With r2SCAN+rVV10, we obtain for single Cr atom on freestanding monolayer 1H-WSe2 with one W and three adjacent Se atoms removed from the upper face (where it lands from above, in a periodic sheet of 77 atoms) a HOMO level, with the atom-side vacuum level as zero of -5.28 eV and a LUMO level, with the atom-side vacuum level as zero of -4.88 eV.